Within B3LYP-D4/C-PCM, the first transition state in the aqueous oxidation of the Ga-As bond of Ga(OH)2(H2O)-AsH2 (a cluster model of GaAs) by H2O2 (3 further explicit waters, etchant at 1 mol/L, multistep oxidation; at this point: As-O forms, O-O breaks and 2 H transfers) is found to have a length of the Ga–As bond to the leaving group of 2.434 Å and an imag. freq. (abs. value) of 541 cm⁻¹.